{"compound": "gaseous Zr(OMe)4(SMe2)", "system": "name: (dimethyl sulfide)tetramethoxozirconium", "method": "ωB97M-V//ωB97X-D3(BJ)", "S 3p weight in the hole orbital created by vertical ionization [%]": 51, "O 2p weight in the hole orbital created by vertical ionization [%]": 32, "H 1s weight in the hole orbital created by vertical ionization [%]": 11, "RMS radius of the orbital vacated by vertical ionization [Å]": 2.3}